Computed values

An arsenic-on-sulfur substitution (site 1 of 4) in NaLiMn2S4 [Pmm2] (12.5% As-doped) was studied in PBE (remark: not the ground state), where its a-axis lattice constant equals 3.520 angstrom, its lattice parameter b equals 5.231 angstrom, its unit cell dimension c equals 7.770 angstrom, its mean distance between the dopant and its 2 nearest neighbours equals 2.468 angstrom and its change in cell volume per atom equals 1.490 %.